DFT results

| crystal | symmetry | experiment | functional | result |
|---|---|---|---|---|
| AsBeLi | P4/nmm | density = 3.41 g/cm³ (ZrSiS type, single crystal) | r2SCAN meta-GGA | ρ<sub>calc</sub> 3.49 g/cc; energy relative to competing phases -113 meV per atom; cohesive energy E<sub>c</sub> 3.33 eV per atom |
| double perovskite MgO<sub>6</sub>Sm<sub>2</sub>Ti | - | - | r2SCAN+U | ρ<sub>calc</sub> 6.66 g/cc; energy relative to competing phases -19 meV per atom |
| kyawthuite (bismuth antimonate) | - | - | r2SCAN+rVV10 | ρ<sub>calc</sub> 8.48 g/cc; energy relative to competing phases -81 meV per atom; cohesive energy E<sub>c</sub> 4.38 eV per atom |
| BiO<sub>12</sub>Sm<sub>6</sub> | R-3 | - | r2SCAN+rVV10 | ρ<sub>calc</sub> 7.68 g/cc; energy relative to competing phases 17 meV per atom; total DOS at the Fermi energy 0.41 per eV per atom |
| Cd(H<sub>2</sub>PO<sub>2</sub>)<sub>2</sub> (cadmium phosphinate) | C2/c | - | r2SCAN+D4 | ρ<sub>calc</sub> 3.10 g/cc; energy relative to competing phases 47 meV per atom |
| Ni4Be3Si | R-3m | - | r2SCAN meta-GGA | ρ<sub>calc</sub> 6.49 g/cc; energy relative to competing phases 8 meV per atom; cohesive energy E<sub>c</sub> 4.82 eV per atom; total DOS at the Fermi energy 0.52 per eV per atom |
| CoFe<sub>7</sub> | P4/mmm | - | r2SCAN+rVV10 | ρ<sub>calc</sub> 8.18 g/cc; energy relative to competing phases 6 meV per atom; cohesive energy E<sub>c</sub> 4.99 eV per atom; total DOS at the Fermi energy 0.59 per eV per atom |
| NaSbTe<sub>2</sub> | R-3m | NaSbTe2 (cubic, Fm-3m): density = 5.24 g/cm³ (calculated from lattice parameters; quenched, metastable) | r2SCAN meta-GGA | ρ<sub>calc</sub> 5.24 g/cc; energy relative to competing phases -27 meV per atom; cohesive energy E<sub>c</sub> 2.58 eV per atom |
| As<sub>2</sub>HgSn | I-42d | - | HSE06+D3 | ρ<sub>calc</sub> 7.15 g/cc; energy relative to competing phases 28 meV per atom |
| Ho<sub>6</sub>NpO<sub>12</sub> | R-3 | - | r2SCAN meta-GGA | ρ<sub>calc</sub> 9.04 g/cc; energy relative to competing phases -64 meV per atom |
| GaAs (gallium monoarsenide) | - | density = 5.3 g/cm³ (298 K), cohesive energy = 3.26 eV per atom (printed per chemical bond, four bonds per atom pair) | r2SCAN+rVV10 | ρ<sub>calc</sub> 5.34 g/cc; energy relative to competing phases -441 meV per atom; cohesive energy E<sub>c</sub> 3.49 eV per atom |
| SrSc<sub>2</sub>O<sub>4</sub> (strontium scandate) | Fd-3m | SrSc2O4 (Pnma): density = 4.59 g/cm³ | r2SCAN meta-GGA | ρ<sub>calc</sub> 4.05 g/cc; energy relative to competing phases 63 meV per atom; cohesive energy E<sub>c</sub> 6.62 eV per atom |